Computed values

Within LAK on r2SCAN geometries, an In atom (with a share of the trapped electrons; neighbours O at 2.13, 2.24, 2.27 and 2.44 Å; nearest metal In at 2.94 Å; 1.9 Å from the defect) at an O vacancy holding one H (charge -1; as H on metal; the missing O was bonded to 2 In and 1 Ga; nearest metals In at 1.9 Å, In at 1.9 Å, Ga at 1.9 Å, In at 3.3 Å and Ga at 3.5 Å) in amorphous In-Ga-O with In:Ga = 1:2 (remark: such values missed their lab check, which had only other elements; a learned potential made the glass; metals trap two of the electrons, and in HSE06 such forms are almost never as stable as charge +1) is found to have a C_Q(¹¹⁵In) of -369 MHz and an EFG asymmetry parameter η of 0.28.
An In atom (neighbours O at 2.03, 2.08, 2.22 and 2.22 Å; H at 1.82 Å; nearest metal Ga at 2.92 Å; 1.82 Å from the defect) at an O vacancy holding one H (charge +1; as H on metal; the missing O was bonded to 3 In and 1 Ga; nearest metals In at 2.0 Å, In at 2.1 Å, Ga at 2.4 Å, In at 2.6 Å and In at 3.8 Å) in amorphous In-Ga oxide (In:Ga = 1:1) was studied in DFT (r2SCAN) (remark: such values missed their lab check, which had only other elements; a learned potential made the glass), where its C_Q(¹¹⁵In) equals 205 MHz and its EFG asymmetry parameter η equals 0.56.
Within HSE06 on r2SCAN geometries, an In atom (bonded to 6 O; 3.57 Å from the defect) at an O vacancy (charge 0; the missing O was bonded to 2 In and 2 Zn; nearest metals In at 1.4 Å, Zn at 1.7 Å, In at 2.6 Å, Zn at 2.7 Å and Zn at 3.0 Å) in amorphous In-Zn-O with In:Zn = 1:1 (remark: such values missed their lab check, which had only other elements; a learned potential made the glass; it may ionize in a larger cell) is found to have a C_Q(¹¹⁵In) of -192 MHz.
An In atom (bonded to 6 O; 3.38 Å from the defect) at interstitial H (charge +1; as a hydroxyl; nearest metals Ga at 2.3 Å, In at 2.4 Å, Ga at 2.6 Å, In at 3.0 Å and In at 3.4 Å) in amorphous In-Ga-O with In:Ga = 2:1 was studied in DFT (r2SCAN) (remark: such values missed their lab check, which had only other elements; a learned potential made the glass), where its C_Q(¹¹⁵In) equals 339 MHz and its EFG asymmetry parameter η equals 0.31.
An In atom (bonded to 5 O; 2.89 Å from the defect) at an O vacancy holding one H (charge +1; as H on metal; the missing O was bonded to 3 In and 1 Zn; nearest metals In at 2.3 Å, In at 2.4 Å, In at 2.4 Å, Zn at 2.7 Å and In at 2.9 Å) in amorphous In-Zn-O with In:Zn = 2:1 was studied in LAK on r2SCAN geometries (remark: such values missed their lab check, which had only other elements; a learned potential made the glass; the structure isn't a minimum in HSE06; includes a lasting rearrangement of the glass), where its C_Q(¹¹⁵In) equals 170 MHz.
An In atom (bonded to 5 O; 3.05 Å from the defect) at interstitial H (charge -1; as a hydroxyl; nearest metals Zn at 2.4 Å, In at 2.4 Å, Zn at 2.4 Å, In at 2.5 Å and Zn at 2.9 Å) in amorphous In-Ga-Zn oxide (In:Ga:Zn = 5:1:6) was studied in HSE06 on r2SCAN geometries (remark: such values missed their lab check, which had only other elements; a learned potential made the glass; the structure isn't a minimum in HSE06; it may ionize in a larger cell; metals trap two of the electrons, and in HSE06 such forms are almost never as stable as charge +1), where its C_Q(¹¹⁵In) equals 217 MHz.
Within r2SCAN with semicore states, an In atom (bonded to 6 O at 2.10 to 2.28 Å) in amorphous indium gallium zinc oxide with an atomic ratio of In:Ga:Zn = 3:1:1 (defect-free, quenched sample 5) (remark: such values missed their lab check, which had only other elements; a learned potential made the glass) is found to have a C_Q(¹¹⁵In) of 165 MHz.
An In atom (bonded to 5 O; 3.49 Å from the defect) at an O vacancy with one H 3.5 Å away (charge -1; as H on metal; the missing O was bonded to 1 In and 3 Zn; the metals nearest to the vacant site are Zn at 1.5 Å, Zn at 2.0 Å, Zn at 2.1 Å, In at 2.1 Å and In at 3.5 Å) in amorphous In-Zn oxide (In:Zn = 1:3) was studied in LAK on r2SCAN geometries (remark: such values missed their lab check, which had only other elements; a learned potential made the glass; it may ionize in a larger cell; metals trap two of the electrons, and in HSE06 such forms are almost never as stable as charge +1), where its C_Q(¹¹⁵In) equals -161 MHz.
Within LAK on r2SCAN geometries, an In atom (bonded to 6 O; to 5 O without the defect; 3.49 Å from the defect) at interstitial H (charge -1; as a hydroxyl; nearest metals Zn at 2.3 Å, Zn at 2.5 Å, Zn at 2.5 Å, Zn at 2.6 Å and Zn at 2.9 Å) in amorphous indium gallium zinc oxide with an atomic ratio of In:Ga:Zn = 1:1:4 (remark: such values missed their lab check, which had only other elements; a learned potential made the glass; metals trap two of the electrons, and in HSE06 such forms are almost never as stable as charge +1; includes a lasting rearrangement of the glass) is found to have a C_Q(¹¹⁵In) of 79 MHz.
An In atom (bonded to 6 O at 2.11 to 2.26 Å) in amorphous indium gallium zinc oxide with an atomic ratio of In:Ga:Zn = 1:4:1 (defect-free, quenched sample 5) was studied in LAK on r2SCAN geometries (remark: such values missed their lab check, which had only other elements; a learned potential made the glass), where its C_Q(¹¹⁵In) equals -139 MHz.
Within DFT (r2SCAN), an In atom (bonded to 6 O; 3.64 Å from the defect) at two interstitial H from a split H2 (charge 0; as one H on metal and a hydroxyl; the metals nearest to either H are In at 1.8 Å, Zn at 2.3 Å, Zn at 2.4 Å, In at 2.8 Å and In at 2.8 Å) in amorphous In-Zn-O with In:Zn = 5:1 (remark: such values missed their lab check, which had only other elements; a learned potential made the glass) is found to have a C_Q(¹¹⁵In) of 116 MHz and an EFG asymmetry parameter η of 0.70.
An In atom (bonded to 6 O; 2.42 Å from the defect) at an O vacancy holding two H (charge +2; as one H on metal and a hydroxyl; the missing O was bonded to 4 In; nearest metals In at 2.0 Å, In at 2.3 Å, In at 2.4 Å, In at 2.9 Å and In at 4.0 Å) in In2O3 (amorphous) was studied in HSE06 on r2SCAN geometries (remark: such values missed their lab check, which had only other elements; a learned potential made the glass), where its C_Q(¹¹⁵In) equals 257 MHz.
An In atom (bonded to 6 O; to 5 O without the defect; 3.64 Å from the defect) at interstitial H (charge -1; as H on metal; nearest metals Zn at 1.7 Å, Zn at 1.9 Å, Zn at 2.5 Å, Zn at 2.8 Å and Zn at 3.1 Å) in amorphous indium gallium zinc oxide with an atomic ratio of In:Ga:Zn = 2:1:3 was studied in HSE06 on r2SCAN geometries (remark: such values missed their lab check, which had only other elements; a learned potential made the glass; usually not the lowest form at this charge; includes a lasting rearrangement of the glass), where its C_Q(¹¹⁵In) equals 243 MHz.
An In atom (bonded to 5 O; 2.71 Å from the defect) at interstitial H (charge +1; as a hydroxyl; nearest metals In at 2.6 Å, In at 2.7 Å, In at 2.8 Å, In at 2.9 Å and Ga at 3.1 Å) in amorphous indium gallium zinc oxide with an atomic ratio of In:Ga:Zn = 4:2:3 was studied in LAK on r2SCAN geometries (remark: such values missed their lab check, which had only other elements; a learned potential made the glass), where its C_Q(¹¹⁵In) equals 211 MHz.
An In atom (bonded to 6 O; 3.45 Å from the defect) at an O vacancy with one H 2.9 Å away (charge -1; as H on metal; the missing O was bonded to 2 Ga and 1 Zn; the metals nearest to the vacant site are In at 2.1 Å, In at 2.1 Å, Zn at 2.2 Å, Zn at 3.3 Å and Ga at 3.4 Å) in amorphous In-Ga-Zn oxide (In:Ga:Zn = 2:1:2) was studied in HSE06 on r2SCAN geometries (remark: such values missed their lab check, which had only other elements; a learned potential made the glass; it may ionize in a larger cell; metals trap two of the electrons, and in HSE06 such forms are almost never as stable as charge +1; includes a lasting rearrangement of the glass), where its C_Q(¹¹⁵In) equals 71 MHz.
An In atom (bonded to 5 O and 1 H; to 6 O without the defect; 2.19 Å from the defect) at an O vacancy holding one H (charge +1; as H on metal; the missing O was bonded to 3 In; nearest metals In at 2.1 Å, In at 2.3 Å, In at 2.5 Å, In at 3.1 Å and In at 3.2 Å) in amorphous indium gallium zinc oxide with an atomic ratio of In:Ga:Zn = 4:1:1 was studied in LAK on r2SCAN geometries (remark: such values missed their lab check, which had only other elements; a learned potential made the glass), where its C_Q(¹¹⁵In) equals -388 MHz.
An In atom (bonded to 5 O at 2.04 to 2.19 Å) in amorphous In-Ga-O with In:Ga = 3:1 (defect-free, quenched sample 5) was studied in LAK on r2SCAN geometries (remark: such values missed their lab check, which had only other elements; a learned potential made the glass; the sign means little, as η is near 1), where its C_Q(¹¹⁵In) equals 180 MHz.
Within DFT (r2SCAN), an In atom (bonded to 6 O; 3.84 Å from the defect) at an O vacancy with one H 2.7 Å away (charge -1; as H on metal; the missing O was bonded to 3 In; the metals nearest to the vacant site are Ga at 1.6 Å, In at 2.1 Å, In at 2.1 Å, In at 2.2 Å and In at 3.9 Å) in amorphous In-Ga-Zn oxide (In:Ga:Zn = 10:1:1) (remark: such values missed their lab check, which had only other elements; a learned potential made the glass; it may ionize in a larger cell; metals trap two of the electrons, and in HSE06 such forms are almost never as stable as charge +1) is found to have a C_Q(¹¹⁵In) of 174 MHz and an EFG asymmetry parameter η of 0.62.
Within HSE06 on r2SCAN geometries, an In atom (bonded to 5 O; to 6 O without the defect; 3.30 Å from the defect) at interstitial H (charge -1; as H on metal; nearest metals In at 1.9 Å, In at 2.0 Å, Ga at 2.7 Å, In at 3.1 Å and Zn at 3.2 Å) in amorphous indium gallium zinc oxide with an atomic ratio of In:Ga:Zn = 2:3:1 (remark: such values missed their lab check, which had only other elements; a learned potential made the glass; usually not the lowest form at this charge; includes a lasting rearrangement of the glass) is found to have a C_Q(¹¹⁵In) of -210 MHz.
Within LAK on r2SCAN geometries, an In atom (bonded to 5 O; 2.74 Å from the defect) at interstitial H (charge -1; as a hydroxyl; nearest metals Zn at 2.4 Å, Zn at 2.6 Å, Ga at 2.7 Å, In at 2.7 Å and In at 3.0 Å) in amorphous indium gallium zinc oxide with an atomic ratio of In:Ga:Zn = 3:2:1 (remark: such values missed their lab check, which had only other elements; a learned potential made the glass; metals trap two of the electrons, and in HSE06 such forms are almost never as stable as charge +1; includes a lasting rearrangement of the glass; the sign means little, as η is near 1) is found to have a C_Q(¹¹⁵In) of -112 MHz.
Within LAK on r2SCAN geometries, an In atom (bonded to 6 O; 2.64 Å from the defect) at interstitial H (charge +1; as a hydroxyl; nearest metals Zn at 2.3 Å, In at 2.4 Å, Ga at 2.6 Å, In at 2.6 Å and Ga at 2.8 Å) in amorphous indium gallium zinc oxide with an atomic ratio of In:Ga:Zn = 1:2:1 (remark: such values missed their lab check, which had only other elements; a learned potential made the glass) is found to have a C_Q(¹¹⁵In) of 155 MHz.
An In atom (bonded to 5 O; 2.55 Å from the defect) at interstitial H (charge -1; as a hydroxyl; nearest metals Ga at 2.4 Å, Zn at 2.4 Å, In at 2.5 Å, In at 2.8 Å and Ga at 3.3 Å) in InGaZnO4 quenched into the amorphous state at 3 K ps⁻¹ was studied in HSE06 on r2SCAN geometries (remark: such values missed their lab check, which had only other elements; a learned potential made the glass; it may ionize in a larger cell; metals trap two of the electrons, and in HSE06 such forms are almost never as stable as charge +1; includes a lasting rearrangement of the glass), where its C_Q(¹¹⁵In) equals -207 MHz.
Within LAK on r2SCAN geometries, an In atom (bonded to 6 O at 2.05 to 2.51 Å) in amorphous indium gallium zinc oxide with an atomic ratio of In:Ga:Zn = 5:1:3 (defect-free, quenched sample 5) (remark: such values missed their lab check, which had only other elements; a learned potential made the glass) is found to have a C_Q(¹¹⁵In) of 247 MHz.
An In atom (bonded to 6 O; 3.65 Å from the defect) at an O vacancy (charge +2; the missing O was bonded to 2 In and 1 Ga; nearest metals In at 2.0 Å, In at 2.3 Å, Ga at 2.5 Å, In at 3.1 Å and In at 3.4 Å) in amorphous indium gallium zinc oxide with an atomic ratio of In:Ga:Zn = 2:1:1 was studied in LAK on r2SCAN geometries (remark: such values missed their lab check, which had only other elements; a learned potential made the glass; includes a lasting rearrangement of the glass), where its C_Q(¹¹⁵In) equals 112 MHz.